DFT results

[DFT-r2SCAN] cubic aluminum arsenide [#216], tensile loading in the [210] direction, uniaxial stress state: E_strain at tensile strain ε = 15% = 144.4 meV/atom, E_strain at tensile strain ε = 17.5% = 189.8 meV/atom, E_strain at tensile strain ε = 20% = 238.4 meV/atom, E_strain at tensile strain ε = 22.5% = 289.3 meV/atom, E_strain at tensile strain ε = 25% = 341.3 meV/atom, E_strain at tensile strain ε = 27.5% = 393.0 meV/atom
[DFT-r2SCAN] cubic beryllium telluride [#216], tensile loading in the [110] direction, uniaxial stress state: E_strain at tensile strain ε = 1% = 0.7 meV/atom, E_strain at tensile strain ε = 2.5% = 4.5 meV/atom, E_strain at tensile strain ε = 5% = 16.9 meV/atom, E_strain at tensile strain ε = 7.5% = 35.9 meV/atom, E_strain at tensile strain ε = 10% = 60.3 meV/atom, E_strain at tensile strain ε = 12.5% = 89.0 meV/atom
[DFT-r2SCAN] germanium [#227], ordered Zn-for-Ge substitution (1 per 16 Ge sites), cell formula Ge15Zn, SG F-43m, charge 0, shear plane (111), shear direction [11-2], other σij = 0: deformation energy (1.4% strain in shear) = 0.5 meV/atom, deformation energy (3.5% strain in shear) = 2.7 meV/atom, deformation energy (7% strain in shear) = 10.4 meV/atom, deformation energy (10.5% strain in shear) = 23.1 meV/atom, deformation energy (14% strain in shear) = 40.5 meV/atom, deformation energy (17.5% strain in shear) = 62.2 meV/atom
[DFT-r2SCAN] tetragonal tantalum trialuminide [#139], D0₂₂ structure, equibiaxial tension in (110), normal direction relaxed: strain energy Es at biaxial strain ε = 12% = 366.4 meV/atom
[DFT-r2SCAN] orthorhombic nickel monosilicide [#62], structure type MnP, lattice parameters b < a < c, loaded normal to (010) under uniaxial strain conditions, zero lateral strain (remark: past the first instability in r2SCAN): E_strain at tensile strain ε = 33% = 615.9 meV/atom, E_strain at tensile strain ε = 33.8% = 636.2 meV/atom, E_strain at tensile strain ε = 34.5% = 656.6 meV/atom, E_strain at tensile strain ε = 36% = 697.5 meV/atom, E_strain at tensile strain ε = 36.8% = 718.0 meV/atom, E_strain at tensile strain ε = 37.1% = 728.0 meV/atom
[DFT-r2SCAN] copper [#225], ordered As-for-Cu substitution (1 per 16 Cu sites), charge-neutral Cu15As supercell (Im-3m) under uniaxial tensile stress along [110]: E_strain at tensile strain ε = 10% = 24.9 meV/atom
[DFT-r2SCAN] orthorhombic hafnium disilicide [#63], C49, cell axes c < a < b, [100] tensile loading with transverse stresses relaxed to zero: E_strain at tensile strain ε = 1% = 1.0 meV/atom, E_strain at tensile strain ε = 2.5% = 6.3 meV/atom, E_strain at tensile strain ε = 5% = 24.4 meV/atom, E_strain at tensile strain ε = 7.5% = 52.8 meV/atom, E_strain at tensile strain ε = 10% = 89.5 meV/atom
[DFT-r2SCAN] cubic ruthenium metal [#225], under (001)[110] shear, all other stress components relaxed: deformation energy (1.4% strain in shear) = 2.1 meV/atom, deformation energy (3.5% strain in shear) = 13.2 meV/atom
[DFT-r2SCAN] cubic ruthenium monosilicide [#221], under (001)[100] shear, all other stress components relaxed (remark: past the first instability in r2SCAN): deformation energy (14% strain in shear) = 72.9 meV/atom, deformation energy (17.5% strain in shear) = 116.8 meV/atom, deformation energy (21% strain in shear) = 170.1 meV/atom, deformation energy (24.5% strain in shear) = 230.4 meV/atom, deformation energy (28% strain in shear) = 296.8 meV/atom, deformation energy (31.5% strain in shear) = 367.5 meV/atom
[DFT-r2SCAN] TiAl [P4/mmm], L10 structure, in tension along [101], other stresses relaxed (remark: run without spin, though a magnetic state lies lower at the highest stress): E_strain at tensile strain ε = 13.8% = 122.6 meV/atom, E_strain at tensile strain ε = 15% = 139.2 meV/atom, E_strain at tensile strain ε = 17.5% = 170.1 meV/atom
[DFT-r2SCAN] cubic barium tin oxide [#221], cubic perovskite phase, loaded in tension along [100] under uniaxial-stress conditions: E_strain at tensile strain ε = 1% = 1.0 meV/atom, E_strain at tensile strain ε = 2.5% = 6.2 meV/atom, E_strain at tensile strain ε = 5% = 23.1 meV/atom
[DFT-PBEsol] hexagonal cobalt [#194], under (11-22)[-1-123] shear, all other stress components relaxed: deformation energy (1.4% strain in shear) = 0.9 meV/atom, deformation energy (3.5% strain in shear) = 5.5 meV/atom, deformation energy (7% strain in shear) = 21.3 meV/atom, deformation energy (10.5% strain in shear) = 45.3 meV/atom, deformation energy (12.2% strain in shear) = 59.5 meV/atom, deformation energy (14% strain in shear) = 74.3 meV/atom